First-principles data

1. ScNb4Fe5 [P4/mmm]: MACE-MPA-0 (machine-learned potential) lowest optical-branch frequency at the BZ center (negative for an imaginary mode) 56.12 cm⁻¹
2. SnB2TiO6 [R-3]: MACE-MPA-0 (machine-learned potential) lowest optical-branch frequency at the BZ center (negative for an imaginary mode) -59.79 cm⁻¹